First-principles data

Q: What does MACE-MPA-0 (machine-learned potential) give for Ni2In (C2/m)?
A: The E_form is 0.0 eV per atom.

Task: estimate the G0W0+BSE result for HgCl2 (Pnma).
Answer: EB of the lowest-lying direct exciton 0.859 eV and real part of the complex refractive index at 589 nm with excitonic effects 1.940
When HgCl2 (Pnma) is measured, the refractive index is 1.859 (at 589 nm, 298 K).

Q: What does SevenNet-0 (machine-learned potential) give for CrRh2Te4 (C2/m) ((100)-plane biaxial strain: -1%)?
A: The total energy per atom referenced to zero strain is 1.155 meV atom⁻¹ and the average in-plane stress (σxx + σyy)/2 (tensile > 0) is -0.759 GPa.

Q: What does SevenNet-l3i5 (machine-learned potential) give for Sc3RuCo2Ga3 (P-62m)?
A: The lowest optical phonon frequency at Γ (imaginary shown as negative) is 78.82 cm⁻¹.